compound, symmetry, system, theory, remark, result
scandium(III) telluride, "P2₁/m, no. 11", -, HSE06 + SOC, -, intrinsic carrier conc. (T = 300 K) 3.1e+14 cm^-3; intrinsic carrier conc. (T = 600 K) 2.6e+17 cm^-3; intrinsic carrier conc. (T = 900 K) 3.3e+18 cm^-3
InVO₂(SeO₃)₂, "Pm, no. 6", -, r²SCAN, signs depend on the cell's orientation, NLO coefficient d12 -11.2 pm/V; NLO coefficient d13 -4.79 pm/V; NLO coefficient d33 -0.81 pm/V; NLO coefficient d32 0.42 pm/V; NLO coefficient d31 -0.38 pm/V; NLO coefficient d11 -0.28 pm/V
RbCd(CO₃)F, "P-6c2, no. 188", -, r²SCAN, -, 11 component of the elastic stiffness tensor in Voigt notation 73.9 GPa; 12 component of the elastic stiffness tensor in Voigt notation 33.8 GPa; 13 component of the elastic stiffness tensor in Voigt notation 31.8 GPa; 33 component of the elastic stiffness tensor in Voigt notation 95.0 GPa; 44 component of the elastic stiffness tensor in Voigt notation 14.8 GPa
PtAsS₄, "C2/m, no. 12", T/K = 300, r2SCAN+rVV10, -, force from third-order IFCs as % of that from second-order IFCs at classical thermal displacements 14; percentage share of four-phonon interactions in the scattering of heat-conducting phonons 4; off-diagonal contribution to lattice thermal conductivity in percent 2
Na₅Dy₄Si₄O₁₆F, "I-4, no. 82", -, r²SCAN, signs depend on the cell's orientation, piezoelectric constant e14 -0.06 C m⁻²; piezoelectric constant e15 -0.01 C m⁻²; piezoelectric constant e31 -0.29 C m⁻²; piezoelectric constant e36 -0.14 C m⁻²
Ba₂Bi₂S₅, "C2/m, no. 12", -, r2SCAN+rVV10, -, √⟨u_a²⟩ of S at 298 K 0.115 Å; rms displacement of S along the b axis at 298 K 0.121 Å; rms vibrational amplitude of sulfur in the c direction at 298 K 0.131 Å
CsCuO, "Cmcm, no. 63", positive charge carriers (holes), HSE06 + SOC, -, thermoelectric power at 300 K and a carrier density of 1e+18 cm⁻³ 580 μV/K; thermoelectric power at 300 K and a carrier density of 1e+19 cm⁻³ 384 μV/K; thermoelectric power at 300 K and a carrier density of 1e+20 cm⁻³ 200 μV/K; thermoelectric power at 300 K and a carrier density of 1e+21 cm⁻³ 74 μV/K
BaSb₂B₂O₇, "R32, no. 155", -, r²SCAN, signs depend on the cell's orientation, d11 1.2 pC/N; d14 -11.6 pC/N